| Crystal | Case | Method | Remark | Result |
|---|---|---|---|---|
| Re substituting for Ti in amorphous Ti42Si8N50 | sample mean, one value per site | r²SCAN | not checked against measurements; a learned potential made the glass; sites were chosen for an easy hop of the host's atom | vacancy binding energy, E_b, with a neighbouring Ti vacancy (positive if attractive) 0.30 eV |
| La substituting for Ti in amorphous TiB2 | sample mean, one value per site | RPBE on r2SCAN geometries | not checked against measurements; a learned potential made the glass; some hops differ from the host atom's; sites were chosen for an easy hop of the host's atom | vacancy binding energy, E_b, with a neighbouring Ti vacancy (positive if attractive) 0.85 eV; vacancy-assisted diffusion activation energy measured from the Ti self-diffusion value (difference of migration barriers, less the binding to the vacancy) -1.84 eV |